Within GGA-PBEsol, Ti<sub>3</sub>Ta<sub>2</sub>NbFe<sub>3</sub>Ru<sub>3</sub> (space group Cmm2, No. 35) is found to have a longitudinal sound speed in the polycrystalline material of 5.714 km s⁻¹, a transverse sound velocity v<sub>t</sub> of the polycrystalline aggregate of 2.884 km s⁻¹ and a θ<sub>D</sub> from elastic constants of 399.0 K.
ScTiRh<sub>4</sub>Ge<sub>4</sub> (space group Cmmm, No. 65) was studied in GGA-PBEsol, where its longitudinal sound speed in the polycrystalline material equals 5.295 km s⁻¹, its transverse sound velocity v<sub>t</sub> of the polycrystalline aggregate equals 2.474 km s⁻¹ and its θ<sub>D</sub> from elastic constants equals 329.1 K.
MgZr<sub>3</sub>N (space group Pm-3m, No. 221) was studied in PET-OMAD-S (machine-learned potential), where its longitudinal sound speed in the polycrystalline material equals 5.892 km s⁻¹, its transverse sound velocity v<sub>t</sub> of the polycrystalline aggregate equals 3.160 km s⁻¹ and its θ<sub>D</sub> from elastic constants equals 401.6 K.
YScV<sub>2</sub>O<sub>8</sub> (space group I-4m2, No. 119) was studied in r²SCAN, where its longitudinal sound speed in the polycrystalline material equals 7.518 km s⁻¹, its transverse sound velocity v<sub>t</sub> of the polycrystalline aggregate equals 3.758 km s⁻¹ and its θ<sub>D</sub> from elastic constants equals 539.7 K.
Rb4IBr3F4 (space group Amm2) was studied in HISS, where its longitudinal sound speed in the polycrystalline material equals 2.643 km s⁻¹, its transverse sound velocity v<sub>t</sub> of the polycrystalline aggregate equals 1.282 km s⁻¹ and its θ<sub>D</sub> from elastic constants equals 141.2 K.
Cs<sub>3</sub>SO<sub>4</sub>F (space group P-43m, No. 215) was studied in SevenNet-l3i5 (machine-learned potential), where its longitudinal sound speed in the polycrystalline material equals 3.153 km s⁻¹, its transverse sound velocity v<sub>t</sub> of the polycrystalline aggregate equals 1.712 km s⁻¹ and its θ<sub>D</sub> from elastic constants equals 196.7 K.
SrPb<sub>3</sub>S<sub>4</sub> (space group Pm-3m, No. 221) was studied in GGA-PBEsol, where its longitudinal sound speed in the polycrystalline material equals 3.872 km s⁻¹, its transverse sound velocity v<sub>t</sub> of the polycrystalline aggregate equals 2.165 km s⁻¹ and its θ<sub>D</sub> from elastic constants equals 242.4 K.
Within PET-OMat-S (machine-learned potential), In<sub>4</sub>Al<sub>2</sub>NSbAs<sub>4</sub> (space group Pm, No. 6) is found to have a longitudinal sound speed in the polycrystalline material of 4.224 km s⁻¹, a transverse sound velocity v<sub>t</sub> of the polycrystalline aggregate of 2.297 km s⁻¹ and a θ<sub>D</sub> from elastic constants of 258.0 K.
ordered Ga<sub>0.75</sub>Al<sub>0.25</sub>P<sub>0.5</sub>Sb<sub>0.5</sub> (space group Cmm2, No. 35) was studied in r²SCAN, where its longitudinal sound speed in the polycrystalline material equals 5.188 km s⁻¹, its transverse sound velocity v<sub>t</sub> of the polycrystalline aggregate equals 3.041 km s⁻¹ and its θ<sub>D</sub> from elastic constants equals 346.0 K.
Within GGA-PBEsol, Ta2WN3 (space group R32) is found to have a longitudinal sound speed in the polycrystalline material of 6.568 km s⁻¹, a transverse sound velocity v<sub>t</sub> of the polycrystalline aggregate of 3.759 km s⁻¹ and a θ<sub>D</sub> from elastic constants of 569.2 K.
LiAgCu (space group Imm2, No. 44) was studied in GGA-PBEsol, where its longitudinal sound speed in the polycrystalline material equals 4.076 km s⁻¹, its transverse sound velocity v<sub>t</sub> of the polycrystalline aggregate equals 2.002 km s⁻¹ and its θ<sub>D</sub> from elastic constants equals 278.9 K.
ordered Al<sub>2</sub>Sn<sub>0.5</sub>Si<sub>0.5</sub>Se (space group I-4, No. 82) was studied in GGA-PBEsol, where its longitudinal sound speed in the polycrystalline material equals 5.194 km s⁻¹, its transverse sound velocity v<sub>t</sub> of the polycrystalline aggregate equals 2.818 km s⁻¹ and its θ<sub>D</sub> from elastic constants equals 320.4 K.